Simulation summary

subsurface interstitial F under the Si-terminated ZrSi2(021) surface, axes c < a < b, the most weakly bound atom of an adsorbed layer of 9.8 F atoms/nm² (6 per cell), with the others left on the surface, most stable site up to 2.58 Å deep by rev-vdW-DF2 (remark: metastable, as a structure with a displaced host atom lies lower) -> height of the fluorine atom over the uppermost atoms of the pristine surface -2.85 Å, shortest F–Si distance 1.76 Å, shortest F–Zr distance 2.13 Å, distance from F to its nearest F neighbor in the adlayer 3.84 Å, Bader net atomic charge Q(F) -0.94 e